DFT results

cobalt rhodium oxide (Fd-3m), -2% biaxial strain in the (001) plane
functional: mBJ
magnetization M: 0.00 μB per atom

strontium manganese tin oxide (Sr6Mn3SnO14) (Amm2)
functional: r2SCAN meta-GGA
magnetization M: 0.38 μB per atom

praseodymium indium oxide (Pr3InO) (Pm-3m)
functional: r²SCAN+rVV10
magnetization M: 1.57 μB per atom

LiPrTl2 intermetallic (R-3m)
functional: WC
magnetization M: 0.00 μB per atom